{"formula": "a-InGaZnO₄", "case": "one Kr atom, at one cell's bottleneck, in a ring of 3 Ga, 2 In, 1 Zn and 6 O atoms, centred 0.95 Å from the nearest atom of the undisturbed glass, closest contact Kr to Zn 2.45 Å", "xc": "PBE0-D3(BJ) on r2SCAN+rVV10 geometries", "remark": "not checked against measurements; a learned potential made the glass; bonds of the glass change; one of the path's saddles is unconfirmed, so the barrier may be too low; a lower path may be missing; the energy may include a settling of the glass", "barrier to diffusion (highest point of the easiest path through the glass, relative to the lowest site) [eV]": 2.54}
{"formula": "a-GeSe₂", "case": "one CH4 molecule", "xc": "PBE0-D3(BJ) on r2SCAN+rVV10 geometries", "remark": "not checked against measurements; a learned potential made the glass; in some cells the gas only turns or shifts at the saddle, or the barrier is only a lower bound for its path, or a lower path may be missing, or counted from a lower form of the glass", "barrier to diffusion (highest point of the easiest path through the glass, relative to the lowest site, median over 5 cells) [eV]": 1.04}